Simulation summary

- transition state of the gas-phase protolysis MnCp2 + PH3 → Mn(PH2)Cp + CpH, sextet path: ωB97X-D3(BJ) imag. freq. (abs. value) 1241 cm^-1, Hirshfeld fragment charge (first reactant) 0.02 e, excess of spin-up over spin-down electrons on the first reactant's atoms 4.89
- cluster of 6 gold atoms on an octahedrally coordinated (1T) SnS₂ monolayer, lowest flat-lying form: r2SCAN+rVV10 minimum intra-cluster Au-Au bond length 2.65 angstrom, distance to the nearest surface S atom 2.39 angstrom, net Bader charge of the cluster 0.11 e, Hirshfeld-partitioned net spin moment on the supported cluster 0.0 μB, binding energy of the cluster to the surface, relative to the free cluster in the same frozen geometry (positive if bound) 2.79 eV
- amorphous In-Ga-Zn oxide (In:Ga:Zn = 1:4:1), O atom (neighbours Ga at 1.84 Å (which has 4 O), Zn at 1.99 Å (4 O), In at 2.11 Å (6 O); 2.58 Å from the defect) at an O vacancy (charge 0; the missing O was bonded to 2 Ga and 1 Zn; nearest metals Ga at 1.5 Å, Ga at 1.6 Å, Zn at 2.2 Å, Zn at 3.6 Å and Zn at 3.6 Å): r2SCAN with a full core hole (remark: such values missed their lab check; a learned potential made the glass) O K-edge XAS onset shift vs. the same atom in the defect-free structure 0.11 eV, shift in the center of gravity of the O K-edge absorption relative to the same atom without the defect -0.16 eV
- the aqueous equilibrium [WO4]²⁻ + C3H6O3 ⇌ [WO3(C3H4O3)]²⁻ + H2O, ligand, in any protonation state: L-lactate: ωB97M-V/SMD//B3LYP-D4 with 12 explicit outer waters plus a DLPNO-CCSD(T) correction found without them (remark: not checked against measurements, and ωB97M-V/SMD's mean absolute error on binding constants is 2.5 log units) log_10 K (25 °C) 5.6
- CaF2 (space group Fm-3m), Y on Ca's site next to interstitial F, in its lowest form at each charge: r2SCAN (remark: not checked against measurements) lowest eigenvalue of the elastic dipole tensor in charge state 0 (positive for lattice expansion) 2.0 eV, intermediate eigenvalue of the elastic dipole tensor in charge state 0 (positive for lattice expansion) 2.3 eV, largest eigenvalue of the defect force-dipole tensor at charge 0 (positive when the defect expands the lattice) 2.3 eV
- polar orthorhombic (Pca21) Hf0.5Zr0.5O2 with Ti on 12.5% of the cation sites, (111) film at -2% biaxial strain, one quasi-random Hf14Zr14Ti4O64 cell: r2SCAN+rVV10 average effective coordination number of Ti 6.3, d_mean(Ti), bond length 2.016 angstrom, average effective coordination number of Hf 6.8, d_mean(Hf), bond length 2.114 angstrom, average effective coordination number of Zr 6.7, d_mean(Zr), bond length 2.127 angstrom
- alpha-aluminum(III) oxide (space group R-3c), F_O–F_O, charge +1, spin 1/2, about C2 symmetry, nucleus: F with 2 Al at 1.80 to 1.86 Å, part of the defect, 2.38 Å from the atom with the most spin, mean of 2 alike: r2SCAN on HSE06 geometries (remark: this charge is never the stable one; in a test radical the isotropic part was over 25% off the all-electron value) ¹⁹F isotropic hfc constant 1429 MHz, ¹⁹F axial hyperfine parameter (A∥ − a_iso)/2 106 MHz
- Si vacancy close to the SiO₂/strained Si₀.₇₅Ge₀.₂₅(110) interface (in-plane lattice constant of Si), 6.5 Å into the Si0.75Ge0.25 from interface 2, at a site bonded to 2 Ge + 2 Si: HSE06 (remark: one site in one model) net spin polarization N↑ − N↓ in charge state -2 0.00 μB, closest Si···Ge approach across the vacancy at charge state -2 2.81 angstrom
- α-quartz SiO2(0001) with 9.7 F per nm², etch step (*O)SiF3 + CH3F(g) → *OCH3 + SiF4(g) (CH3F breaking the last Si-O back bond; once the site has reacted with 1 HF), 1.44 nm² cell: HSE06-D3(BJ)//r2SCAN+rVV10 with a CCSD(T) cluster correction (remark: not checked against measurements) E_ads = E(surface + reactant) − E(surface) − E(reactant) -0.21 eV
- Ga on As's site near the interface of Al2O3 on cation-terminated In0.5Ga0.5As(001), 2.6 Å into the In0.5Ga0.5As from interface 1, the upper cation-terminated (001) face of In0.5Ga0.5As against Al2O3, at a site bonded to 2 Ga + 2 In, Fermi level at the VBM of In0.5Ga0.5As, against α-Ga and grey As: r2SCAN (remark: one site in one model; not checked against measurements) ΔE_f, charge state -2 2.87 eV
- monoclinic zirconium(IV) oxide (space group P2₁/c), Tc_Zr defect, charge 0, spin 3/2, about C1 symmetry, nucleus: Zr with 7 O at 2.05 to 2.26 Å, 3.19 Å from the atom with the most spin: HSE06 (remark: hardly checked against measurements for such a metal; the isotropic part is numerically unsure by about 3 MHz; the isotropic part lacks core polarization) isotropic ⁹¹Zr HFCC -6.58 MHz
- polar Pca2_1 ZrO₂(111) slab between the (0001) faces of two ruthenium electrodes shorted together, 6 cation planes thick, hcp Ru strained to fit the film, abrupt single-domain model, polarization counted from cubic fluorite, with 1/2 H added for each outermost cation at its top interface, polarized toward the top interface: PBEsol with a finer k-mesh on r2SCAN+rVV10 geometries (remark: not checked against measurements; includes any change in the interface's reconstruction) H incorporation energy at the interface vs. the stoichiometric interface and H₂ at 0 K (uncorrected) -0.56 eV per H added